DFT results

r²SCAN gives La4Pt4SbAs3 (Imm2) (remark: doubtful: the cell and its end members may not have kept one structure) an energy relative to the composition-weighted average of LaPtAs and LaPtSb in their P63/mmc forms of 9.219 meV atom⁻¹.

SG4 gives LuScZnIn (No. 139) a volume of 21 A^3/atom.

HSE06 gives Hf2TiCN (No. 160) (remark: doubtful: it includes the strain energy of another functional's geometry) a formation energy from the elements of -1.2 eV per atom.

SevenNet-l3i5 (machine-learned potential) predicts that Ag8Al (No. 139) has a Hill shear modulus of 19.27 GPa, a Young's modulus (Voigt–Reuss–Hill average) of 54.04 GPa, an elastic stiffness c11 of 121.1 GPa, an elastic stiffness c12 of 71.03 GPa, an elastic stiffness c13 of 84.14 GPa and an elastic stiffness c33 of 109.7 GPa.

MACE-MPA-0 (machine-learned potential) predicts that Y6AlSnC2 (Fm-3m) has a longitudinal wave velocity of the polycrystalline aggregate of 5.681 km/s, a transverse sound velocity vt of the polycrystalline aggregate of 3.498 km/s and a ΘD (elastic) of 402.7 K.

GGA-PBEsol gives Pt4GaSi (No. 123) a volume of 16 A^3/atom.

HSE06 gives HgPbTeSe (Pmm2) a calculated energy gap of 0.4 eV.

HSE06 predicts that Ti2TaAl (No. 225) has a density of electronic states g(E) within roughly 0.2 eV on either side of the Fermi level of 0.800 states/eV per atom and a mean magnitude of the group velocity on the Fermi surface of 4.137 10⁵ m/s.